First-principles data

* the aqueous cleavage of the Ge-Si bond of GeH(SiH3)F-SiH3 (a cluster model of SiGe) by OH⁻, 3 further explicit waters, etchant at 1 mol/L, associative path: ωB97M-V/SMD//B3LYP-D4 (remark: this method missed its lab check; in ωB97M-V/SMD it lies below a neighboring minimum, so is no barrier from that side) Gibbs energy change at 25 °C on going from the separated reactants to transition state 1 (Ge-O formation accompanied by 2 H transfers) 31.3 kJ mol⁻¹
* Si-Ge bond-breaking step in wet etching of SiGe (modeled by the Si(OH)3-GeH3 cluster) by liquid water, neat H₂O, associative path, 3 added explicit H₂O: ωB97M-V/SMD//B3LYP-D4 (remark: this method missed its lab check; in ωB97M-V/SMD it lies below a neighboring minimum, so is no barrier from that side) ΔG_TS1 relative to the sum of the isolated reactants (Si–O bond making, T = 25 °C) 53.4 kJ mol⁻¹, relative Gibbs energy of the third transition state (hydrogen transfer, 25 °C, separated reactants = 0) 41.2 kJ mol⁻¹